Calculated properties

DFT (PBEsol) predicts that a (110)-oriented film of ruthenium aluminide (about 11 Å thick, with Ti for the outermost Al) has a WF of 4.81 eV. DFT (PBEsol) predicts that the (100) surface of orthorhombic PtSi (Pnma) (8.4 Å film) has a WF of 4.99 eV. In experiments on PtSi (Pnma), the work function is 5.4 eV (approximate mid-value of reported values). DFT (PBE) gives a (010) slab of tantalum iridium silicide (TaIrSi) (Pnma, #62) (7.6 Å film) a WF of 4.84 eV. DFT (r2SCAN) predicts that a (100) slab of Nb<sub>2</sub>W<sub>3</sub>Mo<sub>2</sub> intermetallic (C2/m, #12) (14.8 Å film) has a WF of 3.84 eV. DFT (r2SCAN) gives a (100) slab of orthorhombic palladium monosilicide (11.1 Å film) a WF of 4.93 eV. DFT (r2SCAN) gives a (10-10)-oriented film of CaGa<sub>2</sub> intermetallic (about 8 Å thick, with In for the outermost Ga) a WF of 4.36 eV. DFT (PBE) predicts that a (11-20) slab of MnCu intermetallic (R-3m, #166) (6.4 Å film) (remark: not the ground state) has a WF of 4.02 eV. PW91 gives a (010) slab of ordered RuP<sub>0.5</sub>As<sub>0.5</sub> (Pmn2<sub>1</sub>, #31) (16.9 Å film) a WF of 4.62 eV. DFT (PBE) predicts that a (101) slab of CuAl2-type Ta<sub>2</sub>Ni (I4/mcm, #140) (7.5 Å film) has a WF of 3.78 eV. DFT (PBE) predicts that a (0001) slab of platinum silicide (Pt<sub>2</sub>Si<sub>3</sub>) (P6<sub>3</sub>/mmc, #194) (12.1 Å film) has a WF of 4.34 eV. DFT (r2SCAN) predicts that a freestanding sheet of TiPS<sub>3</sub> (R-3, #148) (2 layers) (remark: doubtful) has a WF of 4.13 eV. DFT (LDA) gives a (001) slab of orthorhombic nickel germanide (Pnma, #62) (8.6 Å film) a WF of 4.60 eV. DFT (PBEsol) gives a (11-20) slab of CoCuSn<sub>2</sub> intermetallic (P-3m1, #164) (6.0 Å film) a WF of 4.44 eV. DFT (PBE) predicts that a (111)-oriented film of lanthanum dihydride (about 10 Å thick, with N for the outermost H) has a WF of 3.79 eV. DFT (PBE) gives a (11-20) slab of ordered Ta<sub>0.5</sub>Nb<sub>0.5</sub>C (P-6m2, #187) (7.5 Å film) a WF of 3.88 eV. DFT (PBEsol) predicts that a (001)-oriented film of tungsten (about 8 Å thick, with Ag for the outermost W) has a WF of 4.39 eV.